Calculations on interstitial hydrogen in amorphous indium tungsten oxide (In:W = 5:1) with DD-PBE0 (remark: a learned potential made the glass; not checked against measurements; leaves out levels buried in the valence band) yield a standard deviation over sites of the filled Kohn-Sham defect level (charge -1, as a hydroxyl beside two trapped electrons) of 0.24 eV.

With ωB97M-V/SMD//B3LYP-D4, we obtain for the aqueous cleavage of the Si-H bond of SiH(CH3)2-H (a cluster model of hydrogen-rich SiC or SiCO) by water (pure water, 3 explicit water molecules added, direct reaction, no adduct formed) (remark: this method missed its lab check) an electronic energy of the reactant complex relative to the separated reactants of -15.4 kJ/mol, an electronic energy of the transition state relative to the separated reactants (Si-O forms, Si-H breaks and 4 H transfers) of 113.8 kJ/mol and an electronic energy of the product complex relative to the separated reactants of -72.1 kJ/mol.